DFT results

Crystal, Space group, Method, Density ρ [g cm⁻³], E_hull (compound itself excluded from the hull) [meV atom⁻¹], E_coh [eV/atom]
K2CuNbSe4, Fddd, DFT (r2SCAN), 3.88, -4, 3.88